{"compound": "Ta₃TiC₂Sn₂", "space_group": "P3m1", "method": "HSEsol+SOC", "calculated E_gap [eV]": 0.00}
{"compound": "La2CoAg", "space_group": "P21/m", "method": "DFT-HSE06", "calculated E_gap [eV]": 0.00}
{"compound": "(112̄0)-oriented K₃Cl₂I surface", "space_group": "P3̄m1", "system": "9.2 Å thick layer", "method": "DFT-r2SCAN", "calculated E_gap [eV]": 4.33}
{"compound": "Fe₃PtNi₂", "system": "slab cut parallel to the (110) plane, approximately 7 Å thick, indexed in the ordered unit cell, with Ru on the outermost Fe sites", "method": "DFT-PBEsol", "calculated E_gap [eV]": 0.00}
{"compound": "(001)-oriented NaLiTe surface", "space_group": "Pnma", "system": "8.3 Å thick layer", "method": "TASK", "remark": "doubtful", "calculated E_gap [eV]": 3.84}
{"compound": "SrMg₂P₂", "space_group": "P3̄m1", "method": "DFT-HSE06", "calculated E_gap [eV]": 2.11}
{"compound": "(100)-oriented Rh₂AgGa₂ surface", "space_group": "P4/mbm", "system": "7.1 Å thick layer", "method": "DFT-HSE06", "calculated E_gap [eV]": 0.00}
{"compound": "V₂SnPt₂Se₁₀", "space_group": "Cm", "system": "two-dimensional crystal, 1-layer", "method": "r2SCAN+D3(BJ)", "calculated E_gap [eV]": 0.00}